First-principles data

| compound | space group | functional | result |
|---|---|---|---|
| Sm3NS3 | Pnma | r2SCAN | density-of-states mass of conduction electrons 0.62 m0; electron effective density of states (Nc) at 300 K 1.2e+19 cm^-3; CB1–CB2 separation 0.30 eV; hole mass 1.5 m0; hole density-of-states effective mass 1.5 m0; valence-band effective DOS at 300 K 4.6e+19 cm^-3 |
| CrCsP2S6Te | C2, #5 | r²SCAN+rVV10 | density-of-states mass of conduction electrons 6.6 m0; electron effective density of states (Nc) at 300 K 4.3e+20 cm^-3; spacing of the two lowest conduction bands in the spin channel of the CBM 0.02 eV; hole mass 2.0 m0; hole density-of-states effective mass 2.3 m0; valence-band effective DOS at 300 K 8.7e+19 cm^-3 |